Simulation summary

tin silicide (SnSi9) [I-4, No. 82], neutral Si_Sn defect, periodic cell with 40 atoms; DFT-r2SCAN; mean radial shift ⟨Δr⟩ of the defect's first neighbours (negative if inward) -0.175 Å; maximum atomic displacement in the host lattice 0.175 Å
Ni-Cu-Al compound NiCuAl2 [Fm-3m, No. 225], (110) surface plane, 8.2 Å thick layer; DFT (LDA); work function Φ 4.9 eV